{"formula": "CBr₄N₂S₃", "sg": "Pna2₁", "xc": "r2SCAN+D3(BJ)", "remark": "doubtful", "hole eff. mass (directional harmonic avg.) [mₑ]": 3.074}
{"formula": "HfZrTi₂S₄Se₄", "sg": "C2/m", "xc": "r2SCAN+rVV10", "remark": "doubtful: it includes the strain energy of another functional's geometry", "ΔHf [eV atom⁻¹]": -1.52}
{"formula": "SrHfO3", "sg": "P4mm", "xc": "DFT-PBEsol", "remark": "doubtful", "average nearest-neighbor distance ⟨dNN⟩ [Å]": 2.185}
{"formula": "ScZrTaO6", "sg": "P-31c", "case": "on the lattice of ScTiTaO6", "xc": "DFT-HSE06", "average electron effective mass [mₑ]": 1.13}
{"formula": "HfNiGa", "sg": "P-62m", "xc": "MACE-MPA-0 (machine-learned potential)", "average volume per atom [Å³ per atom]": 15.5}
{"formula": "Fe₅Ge", "sg": "P-3m1", "case": "(11-20) biaxial strain, ε = -0.5%", "xc": "DFT-PBEsol", "computed E_gap [eV]": 0.00}
{"formula": "BaRu₂SiP", "sg": "I4mm", "case": "uniaxial [001] strain of -1%", "xc": "DFT-PBEsol", "mean density of states in a window of roughly ±0.2 eV centred on EF [states/eV per atom]": 0.394, "elastic strain energy [meV/atom]": 0.325, "longitudinal stress in uniaxial tension (+) or compression (−) [GPa]": -0.618}
{"formula": "CsKNa₂Cd₄P₄", "sg": "I4mm", "xc": "M06-SX", "computed E_gap [eV]": 0.84}
{"formula": "Mg₂CuAs₂O₈", "sg": "P-1", "xc": "DFT-HSE06", "net magnetization [μB/atom]": 0.08}
{"formula": "NbWMo₂", "sg": "Fm-3m", "xc": "DFT-r2SCAN", "ΔHf [eV atom⁻¹]": -0.11}
{"formula": "C₅H₁₃N₃O₃", "sg": "P-1", "case": "(001) biaxial strain, ε = +2%", "xc": "r2SCAN+rVV10", "elastic strain energy [meV/atom]": 0.867, "average in-plane stress (tensile positive) [GPa]": 0.809}
{"formula": "Cr₂HfZr₂S₈", "sg": "C2/m", "xc": "PBEsol+DMFT", "computed E_gap [eV]": 0.00}